{"compound": "amorphous InGaZnO4 (a-InGaZnO4)", "system": "In atom (bonded to 6 O; 3.76 Å from the defect) at interstitial H (charge +1; as a hydroxyl; nearest metals Ga at 2.4 Å, Ga at 2.5 Å, Zn at 2.7 Å, Ga at 3.0 Å and Ga at 3.1 Å)", "method": "r²SCAN", "remark": "such values missed their lab check, which had only other elements; a learned potential made the glass", "quadrupole coupling C_Q of ¹¹⁵In [MHz]": 282, "field-gradient asymmetry η": 0.64}